Computed values

| formula | space group | system | method | electronic DOS in a window of about ±0.2 eV centered on the Fermi energy [states/eV per atom] |
|---|---|---|---|---|
| IrPdGe | P4/nmm | -1% biaxial strain in the (100) plane | DFT-LDA | 0.683 |